Simulation summary

delafossite CuAlO2 (R-3m), (01-12) surface
functional: r2SCAN+U
surface energy: 1.09 J/m2

Al23VTe12S24 (P1), (010) surface
functional: r2SCAN meta-GGA
remark: perhaps lowered by a distortion
surface energy: 0.59 J/m2

CuIrTe2 (Pnnm), (100) surface
functional: r2SCAN+rVV10
surface energy: 0.67 J/m2

orthorhombic SbSnY2 (Cmcm), (131) surface plane
functional: r2SCAN meta-GGA
surface energy: 0.87 J/m2

Ca7Nb2O12 (P2/c), (010) surface
functional: r2SCAN meta-GGA
surface energy: 0.92 J/m2

orthorhombic BeNNa (Cmce), (100) surface plane
functional: r2SCAN meta-GGA
surface energy: 0.35 J/m2

ScTi3Ru6Si2 (Immm), (010) surface
functional: r2SCAN meta-GGA
surface energy: 2.44 J/m2

TiWN2 (P-6m2), (10-10) surface
functional: r2SCAN meta-GGA
surface energy: 2.73 J/m2

BaO (P63/mmc), (11-20) surface
functional: r2SCAN+rVV10
surface energy: 0.55 J/m2

tetragonal Al2CTe (I-42d), (101) surface plane
functional: r2SCAN meta-GGA
surface energy: 1.00 J/m2

tetragonal LiO4Sc3 (I4/mmm), (101) surface plane
functional: r2SCAN meta-GGA
surface energy: 1.48 J/m2

hexagonal As2Au2CsLa (P63/mmc), (0001) surface plane, another cut of the same face
functional: r2SCAN meta-GGA
remark: may be polar
surface energy: 0.67 J/m2

rhombohedral Mo3Te8W3 (R3), (10-11) surface plane
functional: r2SCAN+rVV10
surface energy: 0.45 J/m2

cubic Ba3GaO (Pm-3m), (211) surface plane
functional: r2SCAN meta-GGA
surface energy: 0.45 J/m2

orthorhombic B3W2Zr (Cmcm), (001) surface plane
functional: r2SCAN meta-GGA
surface energy: 2.97 J/m2

rhombohedral F8S (R-3), (02-21) surface plane
functional: r2SCAN+rVV10
surface energy: 0.09 J/m2